Crystal & Symmetry & Case & Theory & Remark & net reaction energy per atom removed [eV] \\
\hline
Cu(111) (one adatom) & - & reaction Cu* + Hhfac(g) + PMe3(g) → Cu(hfac)(PMe3)(g) + 0.5 H2(g) at the added Cu atom (originally bonded to 3 Cu), A = 1.37 nm² per surface cell & r2SCAN+rVV10 & not checked against measurements & -1.02 \\
am-HfO$_{2}$ with 6.7 F per nm² of surface & - & reaction Hf* + 4 F* + 2 SiBr4(g) → Hf vacancy + HfF2Br2(g) + 2 SiFBr3(g) at a top Hf atom (originally bonded to 5 F and 1 O), A = 1.19 nm² per surface cell & RPBE//r2SCAN+rVV10 & r2SCAN+rVV10 missed its lab check on which materials etch; one patch of a glass that a learned potential made; the surface is metastable, as it has a lower form & 1.05 \\
β-ZrF4(100) with one added ZrF4 unit & - & reaction Zr* + 4 F* + NH3(g) → ZrF4(NH3)(g) at the added Zr atom (originally bonded to 6 F), 1.54 nm² cell & HSE06-D3(BJ)//r2SCAN+rVV10 & not checked against measurements & 0.63 \\
bulk In2O3 & Ia-3 & etch reaction 1/2 In2O3(s) + 3 HCl(g) + DME(g) → InCl3(DME)(g) + 1.5 H2O(g) (DME = 1,2-dimethoxyethane) & RPBE//r2SCAN+rVV10 & only r2SCAN+rVV10 has a lab check's verdict; the last uptake includes an O atom's return to its site & -1.66 \\
α-AlF$_{3}$(01$\bar{1}$2) with a single AlF$_{3}$ ad-unit & - & reaction Al* + 3 F* + 3 SiI4(g) → AlI3(g) + 3 SiFI3(g) at the added Al atom (originally bonded to 5 F), A = 1.92 nm² per surface cell & ωB97M-V//r2SCAN+rVV10 & r2SCAN+rVV10 missed its lab check on which materials etch & 2.56 \\
fluorinated rutile SnO2(110), with 9.3 F per nm² & - & reaction Sn* + 4 F* + 3 Sn(acac)2(g) → Sn vacancy + SnF(acac)3(g) + 3 SnF(acac)(g) at a top Sn atom (originally bonded to 5 O and 1 F), 1.29 nm² cell & ωB97M-V//r2SCAN+rVV10 & r2SCAN+rVV10 missed its lab check on which materials etch; sensitive to the slab's thickness & 5.09 \\
(01$\bar{1}$2) surface of InF$_{3}$ & - & reaction In* + 3 F* + Sn(acac)2(g) → In vacancy + InF2(acac)(g) + SnF(acac)(g) at a top In atom (originally bonded to 6 F), A = 1.17 nm² per surface cell & HSE06-D3(BJ)//r2SCAN+rVV10 & r2SCAN+rVV10 missed its lab check on which materials etch & 3.69 \\
(100) surface of HfF$_{4}$ & - & reaction Hf* + 4 F* + 2 Zn(C2H5)2(g) → Hf vacancy + HfF2(C2H5)2(g) + 2 ZnF(C2H5)(g) at a top Hf atom (originally bonded to 6 F), A = 1.52 nm² per surface cell & r2SCAN+rVV10 & this method missed its lab check on which materials etch & 5.87 \\